Simulation summary

interstitial C defect in the near-interface region of an Al2O3/4H-SiC(0001) stack, 0.7 Å into the amorphous Al2O3 from interface 1, the Si face, (0001), of 4H-SiC against Al2O3, bonded to 1 C + 3 Si at charge +2, bonded to 4 Si at charge -2 / HSE06 (remark: one site in one model; a metastable level; includes a wider rearrangement of the stack; the defect moves or rebonds away from this site; not converged with the cell's size; this method missed its lab check) / thermodynamic transition level ε(-1/-2) relative to the valence band maximum of amorphous Al2O3: 2.59 eV / separation between the amorphous Al2O3 conduction-band edge and the -1/-2 trap level, EC − Et: 2.85 eV